| Formula | Symmetry | Case | Theory | Remark | Result |
|---|---|---|---|---|---|
| NbSi2 | #180 | B bound to the Si vacancy, B coordination: 7 Si + 5 Nb | PBEsol on rescaled r2SCAN geometries | not checked against measurements | binding energy of interstitial B to the vacancy (positive if they attract, without zero-point energy) 1.97 eV; binding energy of interstitial B to the vacancy (positive if they attract, with zero-point energy from r2SCAN) 2.03 eV |
| Al3Nb | #139 | B bound to the Nb vacancy, B coordination: 4 Al + 1 Nb | PBEsol on rescaled r2SCAN geometries | not checked against measurements; a site further from the vacancy may bind it more | binding energy of interstitial B to the vacancy (positive if they attract, without zero-point energy) -0.26 eV; binding energy of interstitial B to the vacancy (positive if they attract, with zero-point energy from r2SCAN) -0.22 eV |
| AlTiN2 | #141 | B bound to the Al vacancy, B neighboring 3 N, after a single Ti hop from its own site to one normally held by Al | r²SCAN | not checked against measurements; the lone vacancy reconstructs, with one Ti atom moved from its own site to a site of Al | binding energy of interstitial B to the vacancy (positive if they attract, without zero-point energy) 4.10 eV; binding energy of interstitial B to the vacancy (positive if they attract, with zero-point energy) 4.11 eV |
| NbC | #225 | B bound to the C vacancy, B coordinated by 6 Nb | RPBE on rescaled r2SCAN geometries | not checked against measurements | binding energy of interstitial B to the vacancy (positive if they attract, without zero-point energy) 2.99 eV; binding energy of interstitial B to the vacancy (positive if they attract, with zero-point energy from r2SCAN) 3.00 eV |